DFT results

With r2SCAN, we obtain for Ca₃C₆P₂ (space group P-3m1, No. 164) a formation energy of -0.54 eV per atom.
Calculations on Li2Ga3AlAs2Te4 (space group Cm) with r2SCAN yield a formation energy of -0.65 eV per atom.
With HSE06, we obtain for ScSbSe₃ (space group R3m, No. 160) a calculated least direct gap of 1.24 eV.
In the lab, TiO (phase not stated) shows a density of 4.93 g/cm³. With r2SCAN+U, we obtain for ε-TiO a density of 5.06 g/cm³, an energy above competing phases of 13 meV/atom and a states at Fermi level of 0.10 per eV per atom.
With HSE06, we obtain for MgBeSe2 (space group I-42d) a formation energy of -1.13 eV per atom.
Calculations on rhombohedral Al₄C₃ (space group R-3m, No. 166) with a fit to the RPA's screening (on r2SCAN's bands) yield an inverse range of the screening of 1.33 Å⁻¹.
With r2SCAN, we obtain for Ga4Al5BiSb6As2 (space group P1) a formation energy of -0.27 eV per atom.
Calculations on La₃ThSi₈ (space group C222, No. 21) with r2SCAN yield a volume of 21.4 Å³ per atom.
With r2SCAN, we obtain for a (010) slab of TiTaB₂ (space group Pmc2₁, No. 26) a surface energy of 3.34 J/m².
With r2SCAN, we obtain for a (101) slab of YbMgB₂₄C₄ (space group Imm2, No. 44) a surface energy of 2.46 J/m².
Calculations on ordered Na₁.₅Li₀.₅PdC₄ (space group Pm, No. 6) with HSE06 yield a calculated least direct gap of 2.81 eV, a density of 3.03 g/cm³ and an energy above competing phases of 431 meV/atom.
With derived from first-order quasi-harmonic phonons in HSE06 (with r2SCAN's k-mesh correction), we obtain for orthorhombic ZnSiN₂ (space group Pna2₁, No. 33) a thermoelastic relaxation strength at 300 K by HSE06 of 3.65 parts per thousand.
Calculations on PtSiS (space group P2₁3, No. 198) with r2SCAN+D4 yield a magnetic moment of 0.00 μB per atom.
Calculations on SrHfO3 (space group Pnma) (wavelength: 193, thickness: 2000, diameter: 80, bias: 5, gap: HSE06, bands: semilocal) with a photodiode's simulation (drift-diffusion, with HSE06's gap and AMSET on r2SCAN's bands) yield a photodiode bandwidth of 2.86 GHz, a quantum efficiency at 193 nm of 100 %, a bandwidth-efficiency product of 2.86 GHz and a saturation current density of 690.2 A/cm².
Calculations on perovskite CaMoO₃ with r2SCAN yield a least plasma energy over polarisations of 0.57 eV, a ratio of the second-greatest to the greatest of the three principal plasma energies of 0.16, a share of sunlight that a flat surface absorbs of 60 %, a transmittance of daylight through a film 10 nm thick of 68 %, a plasmonic quality −ε1/ε2 at 633 nm of 0.00 and a reflectance at 633 nm of 41 %.
With r2SCAN+rVV10, we obtain for LiGa₂SnSb (space group R3m, No. 160) a shear modulus of 34 GPa and a Young's modulus of 82 GPa.